Simulation summary

1. Li3 Sb1 Se4 (010) (No. 31): r2SCAN+rVV10 surface formation energy 0.30 J/m2